DFT results

formula & symmetry & system & experiment & method & result \\
\hline
4H-SiC & - & B$_{Si}$ (site 2 of 2), 1/16 substitution & - & r2SCAN & lattice constant a 3.054 Å; lattice constant c 10.03 Å; mean distance from the doped site to its 4 nearest neighbours 1.766 Å; change in volume per atom -1.905 % \\
CaC$_{2}$ & Cmcm & - & CaC2 (I4/mmm): formation enthalpy -62.7 kJ/mol, or -0.217 eV/atom (298 K) & LDA & formation energy -0.05 eV per atom \\